DFT results

orthorhombic Ga5Sb2AsTe3 in Pmm2 was studied in PET-OMAD-S (machine-learned potential), where its formation energy equals -0.22 eV per atom.
orthorhombic PbMg4S3Se2 in Imm2 was studied in OFR2 (remark: doubtful: it includes the strain energy of another functional's geometry), where its formation energy equals -1.19 eV per atom.